{"compound": "B2 GaIr(110) surface", "system": "6.5 Å film", "method": "GGA-PBE", "surface formation energy [J/m2]": 1.26}
{"compound": "Heusler SnMnNi2(110) surface", "space_group": "Fm-3m", "system": "8.6 Å film", "method": "GGA-PBE", "density of states within about 0.2 eV of the Fermi energy [states/eV per atom]": 0.653, "near-E_F spin polarization [%]": -29.48, "largest atomic spin magnetic moment [μ_B]": 3.747}
{"compound": "PtSnS2Se2", "space_group": "P3m1", "system": "neutral O interstitial defect (O_{i}), 24-atom cell, from the pure elements", "method": "vdW-DF-cx", "remark": "doubtful: it includes the strain energy of another functional's geometry", "E_f [eV]": -0.93}
{"compound": "Ag4Li4SO3", "space_group": "Imm2", "method": "GGA-PBE", "longitudinal acoustic velocity (polycrystalline average) [km/s]": 3.781, "speed of sound (shear waves, polycrystal) [km/s]": 1.533, "θ_D^el [K]": 206.1}
{"compound": "cubic dititanium carbide(001) surface", "system": "8.5 Å film", "method": "GGA-PBEsol", "WF [eV]": 3.86}
{"compound": "Ge4SiC", "space_group": "P3m1", "system": "neutral Si antisite on the C site (Si_{C}), 24-atom cell, from the pure elements", "method": "GGA-PBEsol", "remark": "doubtful: it includes the strain energy of another functional's geometry", "E_f [eV]": -2.31}
{"compound": "SnSi3", "space_group": "P2/m", "system": "(100) surface, 11.4 Å film, hydrogen-capped", "method": "LDA", "ionisation energy [eV]": 4.58}
{"compound": "Al2CuCo(110) surface", "space_group": "P4/mmm", "system": "8.1 Å film", "method": "GGA-PBEsol", "remark": "doubtful", "near-E_F spin polarization [%]": -14.30, "largest atomic spin magnetic moment [μ_B]": 0.426}